First-principles data

Crystal & Symmetry & System & measured & Method & E$_{vac}$ − E$_{CBM}$ [eV] \\
\hline
SrAs$_2$O$_6$ (10$\bar{1}$1) surface & P6$_3$/mcm, #193 & 3.9 Å thick film & - & r²SCAN & 3.92 \\
In$_4$PSb$_3$ (11$\bar{2}$0) surface & R3m, #160 & 4.5 Å thick film & - & PBEsol & 3.73 \\
Mg$_2$Cd$_3$S$_4$Te (11$\bar{2}$0) surface & R3m, #160 & 8.3 Å thick film & - & PBEsol & 4.09 \\
La$_2$O$_3$ (0001) surface & R$\bar{3}$c, #167 & 10.3 Å thick film & La2O3 (P-3m1): electron affinity 1.9 eV & HISS+SOC & 0.62 \\
Sr2SbBr & - & (001) film, about 10 Å thick ({100} on the underlying cubic axes) & - & HISS & 2.46 \\
ScSeS & C2/m & (001) surface, 10.1 Å film & - & WC & 4.20 \\
SrSn$_2$Se$_3$ & - & (010) slab, thickness ≈ 11 Å, indices referred to the ordered cell, S substituted for the outermost Se & - & optB88-vdW & 3.40 \\
VTeI & P2$_1$/m, #11 & atomically thin sheet, 1 layer thick & - & r2SCAN+D3(BJ) & 4.55 \\
In$_2$Al$_2$BAs$_5$ (11$\bar{2}$0) surface & R3m, #160 & 6.0 Å thick film & - & TM & 4.52 \\
CdAlSbSe (11$\bar{2}$0) surface & R3m, #160 & 19.5 Å thick film & - & PBEsol & 4.25 \\
CaMgBi (100) surface & I4/mmm, #139 & 4.5 Å thick film & - & LDA & 2.98 \\
GaB$_2$P$_2$Sb (11$\bar{2}$0) surface & P3m1, #156 & 3.6 Å thick film & - & HSE06 & 3.78 \\